First-principles data

Q: What does r2SCAN meta-GGA give for AlHf4N3 (P63/mmc)?
A: The absorption cross section per particle volume (C_abs/V) for a small sphere immersed in water, 400 to 700 nm is 17 μm²/μm³ and the absorption cross section per particle volume (C_abs/V) for a small sphere immersed in water, 700 to 1350 nm is 3.9 μm²/μm³.

Q: What does r²SCAN+rVV10 give for MnScInSe3 (Cmcm)?
A: The average QTAIM charge of Mn is 1.00 e, the average QTAIM charge of Sc is 1.78 e, the average QTAIM charge of In is 0.67 e and the average QTAIM charge of Se is -1.15 e.

Task: estimate the r2SCAN meta-GGA result for Sr2Pd6Sb (C2/m).
Answer: L* 76, color coordinate a* 4, b* value 3 and C*_ab 5

Q: What does r²SCAN+U give for Y2W2O7 (C2/m)?
A: The theoretical smallest direct gap is 1.49 eV and the theoretical electronic band gap E_g with SOC included is 1.31 eV.

Q: What does r²SCAN+rVV10 give for K2PtCl3F (Amm2)?
A: The effective mass of holes in the a direction is 0.54 m_0.

Task: estimate the r2SCAN meta-GGA result for LaNi2Sb2 (P4/nmm).
Answer: mean Bader atomic volume of lanthanum 22.1 Å³, mean Bader atomic volume of nickel 15.3 Å³ and mean Bader atomic volume of antimony 24.3 Å³

Task: estimate the r2SCAN meta-GGA result for YPd2Zn2 (P21/m).
Answer: reflectance dip wavelength 440 nm and minimum reflectance of the dip 41 %

Q: What does r²SCAN+rVV10 shifted to the HSE06 gap give for In3SbS6 (P21/m)?
A: The principal index of refraction at λ = 589 nm with vibration direction 33° from c is 3.17, the refractive index at 589 nm for light polarized at 57° to a is 3.31 and the b-axis refractive index at 589 nm is 3.48.